DFT results

Q: What does DD-r2SCAN give for a zirconium monovacancy in zircon-type ZrSiO₄ (most favourable atomic arrangement for each defect charge) (remark: a doubtful state; not checked against measurements)?
A: The lowest principal elastic dipole moment at charge -4 and E_F = E_v (positive sign: defect expands the lattice) is 16.9 eV, the middle eigenvalue of the elastic dipole tensor, charge state -4, E_F at the valence band maximum (positive for lattice expansion) is 16.9 eV and the largest principal elastic dipole component, q = -4, Fermi level referenced to and set at the VBM (positive sign for lattice dilation) is 27.9 eV.

Task: estimate the PBEsol result for polar orthorhombic (Pca21) HfO2 with Al on 6.25% of the cation sites and compensating vacancies on 1.56% of the O sites (clamped to the polar phase's (001) plane at +3% biaxial strain, in its own lowest orientation, one quasi-random Hf30Al2O63 cell) (remark: not checked against measurements).
Answer: energy with respect to the monoclinic-phase film 91.9 meV per formula unit

Q: What does r²SCAN give for a Zn atom (bonded to 4 O; 2.61 Å from the defect) at interstitial H (charge +1; as a hydroxyl; nearest metals Ga at 2.3 Å, Ga at 2.5 Å, Zn at 2.6 Å, In at 2.7 Å and Zn at 3.2 Å) in amorphous mixed oxide of indium, gallium and zinc in the atomic proportions 2:2:1 (remark: such values missed their lab check; a learned potential made the glass)?
A: The ⁶⁷Zn quadrupolar coupling constant C_Q is -22.0 MHz and the quadrupolar asymmetry is 0.84.

Q: What does PBEsol give for Sn at an Ru lattice site, (0001)⟨11-20⟩ edge dislocation, in Ru (ruthenium metal) (P6₃/mmc) (dislocation with 1/3⟨11-20⟩ Burgers vector on the (0001) slip plane, line parallel to ⟨1-100⟩, supercell length 9.3 Å per defect along the line)?
A: The shortest bond length of Sn at the dislocation core is 2.58 angstrom, the Löwdin atomic charge of Sn at the dislocation core is -0.30 e, the lowest-energy site to core center distance is 1.8 angstrom and the percentage excess in Voronoi volume at its preferred site in the pristine core is 8.9 %.

Task: estimate the HSE06//r2SCAN+rVV10 result for Si0.5Ge0.5(100)-(2×1), with one Cl on each dimer atom, after replacing 6.5 Cl per nm² by F (1.23 nm² cell) (remark: a rebuilt layer, which a real surface needn't reach; one random arrangement of the alloy; r2SCAN+rVV10 missed its lab check on level shifts).
Answer: E_HOMO of the slab's top half (vs. vacuum level) -6.03 eV and LUMO energy of the top half of the slab with respect to the vacuum level -5.11 eV

Task: estimate the rev-vdW-DF2 result for Cu(111) with adsorbed CH₃NCH.
Answer: net Bader charge of the adsorbate -0.35 e, ΔΦ upon adsorption (1 adsorbate per 0.9 nm²) -0.85 eV and largest harmonic frequency of the adsorbed species 3000 cm^-1

Task: estimate the ωB97X-D3(BJ) result for the product complex of the gas-phase protolysis Cu(iPr-amd) + HCl → CuCl + HiPr-amd (singlet; HiPr-amd: N,N'-diisopropylacetamidine, iPr-amd: N,N'-diisopropylacetamidinate).
Answer: separation of the hydrogen and nitrogen atoms between which the reaction forms a bond 1.01 angstrom and H-N Mayer bond order (bond formed by the reaction) 0.98

Task: estimate the r2SCAN+rVV10//rev-vdW-DF2 result for the reaction CH3NH2* → CH3* + NH2* on Si-terminated NbSi2(10-12) (remark: not checked against measurements; the surface itself rearranges).
Answer: surface reaction energy ΔE, each adsorbate in its own cell -1.44 eV

Task: estimate the r2SCAN+rVV10 result for one He atom in a-HfAl₂O₅ (remark: not checked against measurements; a learned potential made the glass).
Answer: solution energy at the most stable site (relative to the free gas, negative if bound, median of 5 cells) 0.27 eV and zero-point-corrected solution energy at the lowest-energy site (gas-phase reference, negative when bound, median over 5 cells) 0.33 eV

Task: estimate the r2SCAN + harmonic transition-state theory result for a regular Si-O bond near the interface of amorphous SiO2 on amorphous InGaZnO4 (model 2) (0.8 Å into the amorphous SiO2 from interface 2, total charge 0, reaction: Si-O + H2O → Si-OH + H-O) (remark: one path at one site in one model; an end point may not be fully relaxed; more than one step, with one saddle converged; only H's modes are counted, with one too many at the saddle; no tunnelling; not checked against measurements).
Answer: forward-rate isotope ratio, H over D, at T = 125 °C 1.1 and forward-rate isotope ratio, H over D, at T = 400 °C 1.1

Task: estimate the transition-state theory on PBE0-D3(BJ) result for the gas-phase reaction BCl2(OMe) → BHCl2 + HCHO (remark: not checked against measurements).
Answer: log10 of the first-order rate coefficient at the high-pressure limit, in s⁻¹, at 200 °C -17.6, log10 of the first-order rate coefficient at the high-pressure limit, in s⁻¹, at 300 °C -12.2 and log10 of the first-order rate coefficient at the high-pressure limit, in s⁻¹, at 400 °C -8.4

Q: What does RPBE//rev-vdW-DF2 give for the decomposition of surface-bound CH₂CCCCH to surface-bound CHCCCCH and hydrogen adatom on Mo(110)?
A: The forward activation barrier from the adsorbed reactant is 0.69 eV.

Task: estimate the PBEsol on HSE06 geometries result for Mg on Zn's site next to interstitial F in InGaZnO4 (P2/m) (Ga and Zn ordered in rows, charge 0, spin 1/2, about C1 symmetry, nucleus: F with 1 Ga at 1.85 Å and 1 Mg at 1.88 Å, part of the defect, 2.26 Å from the atom with the most spin) (remark: a lower, rearranged state exists; in a test radical the isotropic part was over 25% off the all-electron value).
Answer: Fermi contact hyperfine constant for ¹⁹F 29.0 MHz and ¹⁹F dipolar hyperfine coupling T (A∥ = A_iso + 2T) 82.6 MHz

Q: What does B2GP-PLYP-D3(BJ)//ωB97X-D3(BJ) give for the gas-phase ion-pair formation e⁻ + hfac → CF3C(O)CHCO⁻ + CF3⁺ + e⁻ (parent molecule: the neutral radical of the hexafluoroacetylacetonato ligand) (remark: not checked against measurements)?
A: The thermodynamic threshold energy at 0 K is 8.59 eV.

Task: estimate the transition-state theory on r2SCAN+rVV10 result for bis(cyclopentadienyl)dimethylhafnium adsorbed on a full inhibitor layer of acetylacetone (enol) (bound by Hacac → C5H7O2* + ½ H2; 2.7 per nm²) on bare W(110) (1.48 nm² cell, gas at 10 Pa) (remark: not checked against measurements; with estimated vibrations).
Answer: log10(θ) at adsorption-desorption equilibrium for the intact molecule, 250 °C, reactions ignored -8.2

Task: estimate the PBEsol result for Al-site Cl in the Σ5 (310)/[001] symmetric tilt GB of NiAl with the CsCl structure (1.29 solute atoms/nm²) (remark: not checked against measurements).
Answer: E_seg at the most stable site vs. the same site type in bulk NiAl (negative if bound) -1.84 eV